Simulation summary

Compound; Space group; Functional; Result
LiCeBiS4; Imma; r2SCAN+rVV10; "per-atom electron population of the occupied Ce(5d) states 2.1; per-atom electron population of the occupied Ce(4f) states 1.0; centre of gravity of the occupied Ce 4f states with respect to the top of the valence band -1.06 eV; per-atom electron population of the occupied Bi(6s) states 2.0; centre of gravity of the occupied Bi 6s states with respect to the top of the valence band -9.48 eV; per-atom electron population of the occupied Bi(6p) states 2.1"
CaY6Te8; Fm-3m, No. 225; r2SCAN+rVV10; "per-atom electron population of the occupied Y(4d) states 2.2; per-atom electron population of the occupied Te(5s) states 1.7; mean energy of the filled tellurium 5s states measured from the Fermi level -12.45 eV; per-atom electron population of the occupied Te(5p) states 4.6; mean energy of the filled tellurium 5p states measured from the Fermi level -4.09 eV"
Ba2Pt3In5; Ibam, No. 72; r²SCAN; "per-atom electron population of the occupied In(5p) states 2.2; mean energy of the filled indium 5p states measured from the Fermi level -2.88 eV"
Mg3(TeO3)2Br2; C2/m; r2SCAN+rVV10; "per-atom electron population of the occupied Te(5s) states 1.3; centre of gravity of the occupied Te 5s states with respect to the top of the valence band -8.08 eV; per-atom electron population of the occupied Te(5p) states 1.9; centre of gravity of the occupied Te 5p states with respect to the top of the valence band -4.05 eV; per-atom electron population of the occupied Br(4p) states 5.7; centre of gravity of the occupied Br 4p states with respect to the top of the valence band -0.81 eV"
Ba6Y2Al4O15; P2/c, No. 13; r²SCAN; "per-atom electron population of the occupied O(2p) states 5.3; centre of gravity of the occupied O 2p states with respect to the top of the valence band -1.47 eV"
BaMgRuP; P4/nmm, No. 129; r2SCAN+rVV10; "per-atom electron population of the occupied Ba(5p) states 6.0; mean energy of the filled barium 5p states measured from the Fermi level -14.08 eV; per-atom electron population of the occupied Ru(4d) states 7.6; mean energy of the filled ruthenium 4d states measured from the Fermi level -2.84 eV; per-atom electron population of the occupied P(3p) states 3.8; mean energy of the filled phosphorus 3p states measured from the Fermi level -4.25 eV"
CoNi3Zn; P21/m, No. 11; r²SCAN; "per-atom electron population of the occupied Co(3d) states 7.7; mean energy of the filled cobalt 3d states measured from the Fermi level -2.85 eV; per-atom electron population of the occupied Ni(3d) states 8.9; mean energy of the filled nickel 3d states measured from the Fermi level -2.04 eV; per-atom electron population of the occupied Zn(3d) states 10; mean energy of the filled zinc 3d states measured from the Fermi level -7.42 eV"
Ba7Nb6O21; R-3m, No. 166; r²SCAN; "per-atom electron population of the occupied Ba(5p) states 5.9; mean energy of the filled barium 5p states measured from the Fermi level -13.33 eV; per-atom electron population of the occupied Nb(4d) states 2.7; mean energy of the filled niobium 4d states measured from the Fermi level -5.96 eV; per-atom electron population of the occupied O(2p) states 5.0; mean energy of the filled oxygen 2p states measured from the Fermi level -4.96 eV"
CsYP2Se5S2; C2; r2SCAN+rVV10; "per-atom electron population of the occupied S(3p) states 4.6; centre of gravity of the occupied S 3p states with respect to the top of the valence band -2.23 eV"
Cu6GaSn; P-6m2, No. 187; r²SCAN; "per-atom electron population of the occupied Sn(5s) states 1.5; mean energy of the filled tin 5s states measured from the Fermi level -8.28 eV; per-atom electron population of the occupied Sn(5p) states 3.3; mean energy of the filled tin 5p states measured from the Fermi level -4.18 eV"
Ba2Pt6AlP; R-3m, No. 166; r²SCAN; "per-atom electron population of the occupied P(3p) states 3.8; mean energy of the filled phosphorus 3p states measured from the Fermi level -5.07 eV"
La2GaSi; Amm2, No. 38; r²SCAN; "per-atom electron population of the occupied Ga(4p) states 2.1; mean energy of the filled gallium 4p states measured from the Fermi level -1.92 eV; per-atom electron population of the occupied Si(3p) states 2.9; mean energy of the filled silicon 3p states measured from the Fermi level -2.14 eV"